First-principles data

* Ti4CuGa5 in P4/m, (110) surface, 4.4 Å film: GGA-PBEsol density of states within about 0.2 eV of the Fermi level 1.226 states/eV per atom
* Hf3Se2 in #139, free-standing 2D crystal, 1 layer thick: rVV10 (remark: doubtful: the average over energy may be far from the value at the Fermi level itself, and can even change the other way) density of states within about 0.2 eV of the Fermi level 0.297 states/eV per atom